Simulation summary

crystal  space group  case  theory  900 K Seebeck coefficient when doped to 1e+18 carriers per cubic centimeter [μV K⁻¹]  900 K Seebeck coefficient when doped to 1e+19 carriers per cubic centimeter [μV K⁻¹]  900 K Seebeck coefficient when doped to 1e+20 carriers per cubic centimeter [μV K⁻¹]  900 K Seebeck coefficient when doped to 1e+21 carriers per cubic centimeter [μV K⁻¹]
Sn2GeF8  C2/m, #12  holes  HSE06+SOC  805  606  408  206